Tb5Au2Sb (I4/mcm)
functional: r2SCAN
main component V$_{zz}$ of the EFG tensor at Sb: -5.82 ×10²¹ V/m²
asymmetry parameter η of the Sb EFG tensor: 0.00
unsigned quadrupole coupling constant (QCC) of Sb: 76.4 MHz
frequency of the uppermost Sb NQR line: 22.9 MHz

P3-NaVS$_{2}$
functional: r2SCAN
main component V$_{zz}$ of the EFG tensor at Na: -0.82 ×10²¹ V/m²
asymmetry parameter η of the Na EFG tensor: 0.07
unsigned quadrupole coupling constant (QCC) of Na: 2.05 MHz
frequency of the uppermost Na NQR line: 1.03 MHz
main component V$_{zz}$ of the EFG tensor at V: -5.85 ×10²¹ V/m²
asymmetry parameter η of the V EFG tensor: 0.67

La3Y2Sb3 (P63/mcm)
functional: r2SCAN+rVV10
main component V$_{zz}$ of the EFG tensor at Sb: -7.64 ×10²¹ V/m²
asymmetry parameter η of the Sb EFG tensor: 0.47
unsigned quadrupole coupling constant (QCC) of Sb: 100 MHz
frequency of the uppermost Sb NQR line: 28.9 MHz

monoclinic C$_{7}$H$_{5}$Cl$_{2}$O$_{2}$Re (P2$_{1}$/m, No. 11)
functional: r2SCAN+rVV10
main component V$_{zz}$ of the EFG tensor at Re: 18.8 ×10²¹ V/m²
asymmetry parameter η of the Re EFG tensor: 0.36
unsigned quadrupole coupling constant (QCC) of Re: 884 MHz
frequency of the uppermost Re NQR line: 259 MHz
main component V$_{zz}$ of the EFG tensor at O: -0.89 ×10²¹ V/m²
asymmetry parameter η of the O EFG tensor: 0.91

YCo2AlC (Cmcm)
functional: r2SCAN
main component V$_{zz}$ of the EFG tensor at Y: -2.67 ×10²¹ V/m²
asymmetry parameter η of the Y EFG tensor: 0.13
main component V$_{zz}$ of the EFG tensor at Co: 4.89 ×10²¹ V/m²
asymmetry parameter η of the Co EFG tensor: 0.79
unsigned quadrupole coupling constant (QCC) of Co: 49.7 MHz
frequency of the uppermost Co NQR line: 9.93 MHz

LiPbLaSe3 (P21/m)
functional: r2SCAN+rVV10
main component V$_{zz}$ of the EFG tensor at La: 5.27 ×10²¹ V/m²
asymmetry parameter η of the La EFG tensor: 0.87
unsigned quadrupole coupling constant (QCC) of La: 26.2 MHz
frequency of the uppermost La NQR line: 5.16 MHz

hexagonal BaGaGe (P-6m2, No. 187)
functional: r2SCAN
main component V$_{zz}$ of the EFG tensor at Ba: -0.09 ×10²¹ V/m²
asymmetry parameter η of the Ba EFG tensor: 0.00
unsigned quadrupole coupling constant (QCC) of Ba: 0.532 MHz
frequency of the uppermost Ba NQR line: 0.266 MHz
main component V$_{zz}$ of the EFG tensor at Ga: -1.54 ×10²¹ V/m²
asymmetry parameter η of the Ga EFG tensor: 0.00

monoclinic CsNiNpSe$_{3}$ (P2$_{1}$/m, No. 11)
functional: r2SCAN+rVV10
main component V$_{zz}$ of the EFG tensor at Cs: -7.06 ×10²¹ V/m²
asymmetry parameter η of the Cs EFG tensor: 0.62
unsigned quadrupole coupling constant (QCC) of Cs: 0.586 MHz
frequency of the uppermost Cs NQR line: 0.120 MHz
main component V$_{zz}$ of the EFG tensor at Ni: 4.02 ×10²¹ V/m²
asymmetry parameter η of the Ni EFG tensor: 0.96

rhombohedral NaZr$_{2}$AsTe$_{2}$ (R-3m, No. 166)
functional: r2SCAN+rVV10
main component V$_{zz}$ of the EFG tensor at Na: -0.41 ×10²¹ V/m²
asymmetry parameter η of the Na EFG tensor: 0.00
unsigned quadrupole coupling constant (QCC) of Na: 1.02 MHz
frequency of the uppermost Na NQR line: 0.511 MHz
main component V$_{zz}$ of the EFG tensor at Zr: -1.58 ×10²¹ V/m²
asymmetry parameter η of the Zr EFG tensor: 0.00

monoclinic Y$_{2}$CoCu (P2$_{1}$/m, No. 11)
functional: r2SCAN
main component V$_{zz}$ of the EFG tensor at Co: 3.41 ×10²¹ V/m²
asymmetry parameter η of the Co EFG tensor: 0.78
unsigned quadrupole coupling constant (QCC) of Co: 34.6 MHz
frequency of the uppermost Co NQR line: 6.94 MHz
main component V$_{zz}$ of the EFG tensor at Cu: 2.85 ×10²¹ V/m²
asymmetry parameter η of the Cu EFG tensor: 0.01

orthorhombic Mn$_{2}$Pt$_{5}$Ga (Pbam, No. 55)
functional: r2SCAN
main component V$_{zz}$ of the EFG tensor at Mn: 1.21 ×10²¹ V/m²
asymmetry parameter η of the Mn EFG tensor: 0.70
unsigned quadrupole coupling constant (QCC) of Mn: 9.64 MHz
frequency of the uppermost Mn NQR line: 2.68 MHz
main component V$_{zz}$ of the EFG tensor at Ga: 4.74 ×10²¹ V/m²
asymmetry parameter η of the Ga EFG tensor: 0.05

orthorhombic KBaVO$_{4}$ (Pnma, No. 62)
functional: r2SCAN
main component V$_{zz}$ of the EFG tensor at K: 0.89 ×10²¹ V/m²
asymmetry parameter η of the K EFG tensor: 0.24
unsigned quadrupole coupling constant (QCC) of K: 1.29 MHz
frequency of the uppermost K NQR line: 0.652 MHz
main component V$_{zz}$ of the EFG tensor at Ba: -11.6 ×10²¹ V/m²
asymmetry parameter η of the Ba EFG tensor: 0.80

tetragonal Sr$_{2}$Pd$_{3}$CuZn$_{4}$ (P-4m2, No. 115)
functional: r2SCAN
main component V$_{zz}$ of the EFG tensor at Sr: 0.65 ×10²¹ V/m²
asymmetry parameter η of the Sr EFG tensor: 0.78
unsigned quadrupole coupling constant (QCC) of Sr: 4.77 MHz
frequency of the uppermost Sr NQR line: 0.754 MHz
main component V$_{zz}$ of the EFG tensor at Cu: 3.95 ×10²¹ V/m²
asymmetry parameter η of the Cu EFG tensor: 0.00

Zn5In (P4/mmm)
functional: r2SCAN
main component V$_{zz}$ of the EFG tensor at In: 6.72 ×10²¹ V/m²
asymmetry parameter η of the In EFG tensor: 0.00
unsigned quadrupole coupling constant (QCC) of In: 125 MHz
frequency of the uppermost In NQR line: 20.9 MHz

tetragonal BaMgZnSi$_{2}$ (I-4m2, No. 119)
functional: r2SCAN
main component V$_{zz}$ of the EFG tensor at Si: -4.13 ×10²¹ V/m²
asymmetry parameter η of the Si EFG tensor: 0.41

monoclinic disodium hexabromoplatinate (Na$_{2}$PtBr$_{6}$) (P2$_{1}$/c, No. 14)
functional: r2SCAN+rVV10
main component V$_{zz}$ of the EFG tensor at Na: 0.31 ×10²¹ V/m²
asymmetry parameter η of the Na EFG tensor: 0.86
unsigned quadrupole coupling constant (QCC) of Na: 0.789 MHz
frequency of the uppermost Na NQR line: 0.441 MHz

tetragonal Li$_{2}$HgO$_{2}$ (I4/mmm, No. 139)
functional: r2SCAN
main component V$_{zz}$ of the EFG tensor at Li: 0.145 ×10²¹ V/m²
asymmetry parameter η of the Li EFG tensor: 0.00
unsigned quadrupole coupling constant (QCC) of Li: 0.140 MHz
frequency of the uppermost Li NQR line: 0.070 MHz
main component V$_{zz}$ of the EFG tensor at O: 14.7 ×10²¹ V/m²
asymmetry parameter η of the O EFG tensor: 0.00

Ca2Ni3CuGe4 (P-4m2)
functional: r2SCAN
main component V$_{zz}$ of the EFG tensor at Ca: 0.91 ×10²¹ V/m²
asymmetry parameter η of the Ca EFG tensor: 0.31
unsigned quadrupole coupling constant (QCC) of Ca: 0.899 MHz
frequency of the uppermost Ca NQR line: 0.191 MHz
main component V$_{zz}$ of the EFG tensor at Cu: 1.63 ×10²¹ V/m²
asymmetry parameter η of the Cu EFG tensor: 0.00

triclinic Ba$_{2}$CeWO$_{6}$ (P-1, No. 2)
functional: r2SCAN+U
main component V$_{zz}$ of the EFG tensor at Ba: -3.67 ×10²¹ V/m²
asymmetry parameter η of the Ba EFG tensor: 0.70
unsigned quadrupole coupling constant (QCC) of Ba: 20.9 MHz
frequency of the uppermost Ba NQR line: 11.3 MHz
main component V$_{zz}$ of the EFG tensor at W: 8.35 ×10²¹ V/m²
asymmetry parameter η of the W EFG tensor: 0.23

orthorhombic AgZnAl (Imm2, No. 44)
functional: r2SCAN
main component V$_{zz}$ of the EFG tensor at Ag: -5.27 ×10²¹ V/m²
asymmetry parameter η of the Ag EFG tensor: 0.03
main component V$_{zz}$ of the EFG tensor at Zn: -2.80 ×10²¹ V/m²
asymmetry parameter η of the Zn EFG tensor: 0.79
unsigned quadrupole coupling constant (QCC) of Zn: 8.25 MHz
frequency of the uppermost Zn NQR line: 2.26 MHz

SrMoCoP2 (I-4m2)
functional: r2SCAN
main component V$_{zz}$ of the EFG tensor at P: 3.38 ×10²¹ V/m²
asymmetry parameter η of the P EFG tensor: 0.59

tetragonal ordered Sr$_{0.5}$Ca$_{0.5}$HCl (P4mm, No. 99)
functional: r2SCAN
main component V$_{zz}$ of the EFG tensor at Sr: 0.55 ×10²¹ V/m²
asymmetry parameter η of the Sr EFG tensor: 0.00
unsigned quadrupole coupling constant (QCC) of Sr: 4.09 MHz
frequency of the uppermost Sr NQR line: 0.682 MHz
main component V$_{zz}$ of the EFG tensor at Ca: 0.74 ×10²¹ V/m²
asymmetry parameter η of the Ca EFG tensor: 0.00

rhombohedral zirconium sulfocarbide (Zr$_{2}$CS) (R3m, No. 160)
functional: r2SCAN
main component V$_{zz}$ of the EFG tensor at C: 0.34 ×10²¹ V/m²
asymmetry parameter η of the C EFG tensor: 0.00
main component V$_{zz}$ of the EFG tensor at S: 2.03 ×10²¹ V/m²
asymmetry parameter η of the S EFG tensor: 0.00
unsigned quadrupole coupling constant (QCC) of S: 3.41 MHz
frequency of the uppermost S NQR line: 1.70 MHz

yttrium manganese chromium oxide YMnCrO6 (No. 163)
functional: r2SCAN+U
main component V$_{zz}$ of the EFG tensor at Cr: -8.31 ×10²¹ V/m²
asymmetry parameter η of the Cr EFG tensor: 0.00
unsigned quadrupole coupling constant (QCC) of Cr: 30.1 MHz
frequency of the uppermost Cr NQR line: 15.1 MHz
main component V$_{zz}$ of the EFG tensor at O: -4.10 ×10²¹ V/m²
asymmetry parameter η of the O EFG tensor: 0.44

monoclinic C$_{5}$H$_{8}$NO$_{3}$PS (P2$_{1}$/c, No. 14)
functional: r2SCAN+rVV10
main component V$_{zz}$ of the EFG tensor at S: 17.5 ×10²¹ V/m²
asymmetry parameter η of the S EFG tensor: 0.13
unsigned quadrupole coupling constant (QCC) of S: 29.4 MHz
frequency of the uppermost S NQR line: 14.7 MHz

trigonal Ca$_{3}$TeS$_{2}$ (P-3m1, No. 164)
functional: r2SCAN+rVV10
main component V$_{zz}$ of the EFG tensor at Te: 9.15 ×10²¹ V/m²
asymmetry parameter η of the Te EFG tensor: 0.00
main component V$_{zz}$ of the EFG tensor at S: -1.08 ×10²¹ V/m²
asymmetry parameter η of the S EFG tensor: 0.00
unsigned quadrupole coupling constant (QCC) of S: 1.81 MHz
frequency of the uppermost S NQR line: 0.907 MHz

rhombohedral NaSmTe$_{2}$ (R-3m, No. 166)
functional: r2SCAN+rVV10
main component V$_{zz}$ of the EFG tensor at Na: -0.02 ×10²¹ V/m²
asymmetry parameter η of the Na EFG tensor: 0.00
unsigned quadrupole coupling constant (QCC) of Na: 0.049 MHz
frequency of the uppermost Na NQR line: 0.025 MHz
main component V$_{zz}$ of the EFG tensor at Te: -0.26 ×10²¹ V/m²
asymmetry parameter η of the Te EFG tensor: 0.00

Rb7Au5O2 (Immm)
functional: r2SCAN
main component V$_{zz}$ of the EFG tensor at O: 10.6 ×10²¹ V/m²
asymmetry parameter η of the O EFG tensor: 0.04
unsigned quadrupole coupling constant (QCC) of O: 6.55 MHz
frequency of the uppermost O NQR line: 1.97 MHz

C2H6N4NaO4P (C2/c)
functional: r2SCAN+rVV10
main component V$_{zz}$ of the EFG tensor at P: -6.67 ×10²¹ V/m²
asymmetry parameter η of the P EFG tensor: 0.40

Y4SbAsS2 (P2/m)
functional: r2SCAN
main component V$_{zz}$ of the EFG tensor at Sb: 2.11 ×10²¹ V/m²
asymmetry parameter η of the Sb EFG tensor: 0.28
unsigned quadrupole coupling constant (QCC) of Sb: 27.7 MHz
frequency of the uppermost Sb NQR line: 8.18 MHz
main component V$_{zz}$ of the EFG tensor at As: 2.01 ×10²¹ V/m²
asymmetry parameter η of the As EFG tensor: 0.04

rhombohedral Hf$_{6}$ON (R-3, No. 148)
functional: r2SCAN
main component V$_{zz}$ of the EFG tensor at Hf: -14.7 ×10²¹ V/m²
asymmetry parameter η of the Hf EFG tensor: 0.45
unsigned quadrupole coupling constant (QCC) of Hf: 1199 MHz
frequency of the uppermost Hf NQR line: 252 MHz
main component V$_{zz}$ of the EFG tensor at O: -0.12 ×10²¹ V/m²
asymmetry parameter η of the O EFG tensor: 0.00

monoclinic Ba$_{2}$RhZn$_{2}$ (C2/m, No. 12)
functional: r2SCAN
main component V$_{zz}$ of the EFG tensor at Rh: 4.85 ×10²¹ V/m²
asymmetry parameter η of the Rh EFG tensor: 0.49